| Compound | Symmetry | System | Theory | Remark | Result |
|---|---|---|---|---|---|
| zinc indium gallium germanide (Zn<sub>4</sub>In<sub>4</sub>Ga<sub>3</sub>Ge) | P1 | - | HSE06 | - | average volume per atom 20.4 Å3/atom |
| intermetallic Nb<sub>3</sub>Pd | Pm-3n | neutral hydrogen interstitial (H<sub>i</sub>), 32-atom cell, Nb-rich | HSE06 | doubtful: it includes the strain energy of another functional's geometry | E<sub>form</sub> -0.10 eV |
| MnIrSn | F-43m | - | HSE06 | - | elastic tensor component C<sub>44</sub> 35.87 GPa; largest single-site spin moment (m<sub>max</sub>) 4.354 μB; isotropic Poisson ratio (VRH) 0.373; longitudinal sound velocity v<sub>l</sub> (polycrystalline) 4.105 km/s; v<sub>t</sub> (polycrystal) 1.845 km/s; θ<sub>D</sub> from elastic constants 229.4 K |
| Au13Cu3 | Amm2 | neutral Cu vacancy (next to 10 Au and 2 Cu), 32-atom cell | r²SCAN+SOC | - | DOS near E<sub>F</sub> (about ±0.4 eV) 0.284 states/eV per atom |
| Zr<sub>2</sub>N<sub>2</sub>O(100) surface | I4/mmm | 8.0 Å film | r²SCAN+rVV10 | - | theoretical band-gap energy 2.61 eV |
| calcium yttrium selenide (CaY<sub>2</sub>Se<sub>4</sub>) | Imma | (110) surface plane, 14.5 Å film | r2SCAN | - | EA 3.53 eV |
| Mg2YPd3 | P4/mmm | La substituting for Y, 1 in 4 | r2SCAN | - | DOS near E<sub>F</sub> (about ±0.4 eV) 0.424 states/eV per atom |
| intermetallic TiRuRhZn | P4mm | neutral vacancy on the titanium sublattice (V<sub>Ti</sub>), 32-atom cell, from the pure elements | PET-MAD-S 1.6 (machine-learned potential) | - | E<sub>form</sub> 4.69 eV |
| Ba<sub>2</sub>HgPSb | P-1 | neutral oxygen interstitial (O<sub>i</sub>), 30-atom cell, from the pure elements | r2SCAN | - | E<sub>form</sub> -2.68 eV |
| barium strontium iron oxide (BaSrFeO<sub>4</sub>) | Cmcm | neutral vacancy on the strontium sublattice (V<sub>Sr</sub>), 28-atom cell, from the pure elements | PBEsol | - | E<sub>form</sub> 6.40 eV |
| intermetallic ScHfIr<sub>2</sub> | P4/mmm | - | TM | doubtful: it includes the strain energy of another functional's geometry | enthalpy of formation -0.92 eV/atom |
| galena (PbS) | - | nickel-for-lead substitution (Ni<sub>Pb</sub>), 1 in 16 | PBEsol | - | substitution energy E<sub>sub</sub> 1.92 eV |
| intermetallic BaIr<sub>2</sub>(001) surface | P4<sub>3</sub>32 | 8.4 Å film | LDA | - | DOS near E<sub>F</sub> (about ±0.2 eV) 0.695 states/eV per atom |
| intermetallic Hf<sub>5</sub>Fe<sub>4</sub>Zn(101) surface | P4/mmm | 12.2 Å film | HSE06 | - | theoretical band-gap energy 0.00 eV |
| Ba<sub>2</sub>HgO<sub>2</sub>Br<sub>2</sub> | C2/m | - | HSE06 | - | theoretical widest band gap in the vicinity of the Fermi level 4.920 eV; theoretical energy separation between the highest filled and lowest empty states 4.920 eV |
| manganese aluminum silicide (MnAlSi) | P4/nmm | (001) surface plane, 11.4 Å film | MS-B86bl | doubtful: it includes the strain energy of another functional's geometry | surface energy 1.69 J/m² |
| ScHf2Rh4Zn | R-3m | Al substituting for Zn, 1 in 4 | optPBE-vdW | - | substitution energy E<sub>sub</sub> -0.60 eV |
| InGa<sub>7</sub>As<sub>2</sub>Sb<sub>6</sub> | P1 | neutral vacancy on the gallium sublattice (V<sub>Ga</sub>) (site 1 of 7), 32-atom cell, from the pure elements | r2SCAN | doubtful | E<sub>form</sub> 2.57 eV |
| intermetallic MnFePt<sub>2</sub>Ni<sub>4</sub> | Pmm2 | neutral vacancy on the nickel sublattice (V<sub>Ni</sub>) (site 4 of 4), 32-atom cell | rMS-RPBEl | - | DOS near E<sub>F</sub> (about ±0.4 eV) 0.617 states/eV per atom; spin polarization near E<sub>F</sub> -25.27 %; total spin moment m<sub>s</sub> of the cell 40.95 μB; largest single-site spin moment (m<sub>max</sub>) 3.757 μB |
| intermetallic IrRh<sub>2</sub>In<sub>4</sub> | - | (10-11) surface slab, about 8 Å thick (on the ordered crystal's own axes), with Pb for the outermost In | PBEsol | - | work function Φ 4.26 eV |
| intermetallic La<sub>2</sub>Ag<sub>4</sub>ZnGa<sub>3</sub> | P-4m2 | - | r2SCAN | - | a-axis lattice constant 4.463 Å; c 10.60 Å |
| Bi4V2O11 | P-1 | neutral O vacancy (site 5 of 6), 34-atom cell, from the pure elements | r²SCAN+D3(BJ) | doubtful: it includes the strain energy of another functional's geometry | E<sub>form</sub> 3.77 eV |
| In<sub>3</sub>Ga<sub>2</sub>P<sub>4</sub>Sb | P1 | neutral gallium antisite on the antimony site (Ga<sub>Sb</sub>), 40-atom cell, from the pure elements | r2SCAN | - | E<sub>form</sub> 1.61 eV |
| intermetallic Mg<sub>3</sub>Y<sub>3</sub>PdGa<sub>2</sub> | P31m | neutral vacancy on the yttrium sublattice (V<sub>Y</sub>), 27-atom cell | LDA | - | DOS near E<sub>F</sub> (about ±0.4 eV) 0.790 states/eV per atom |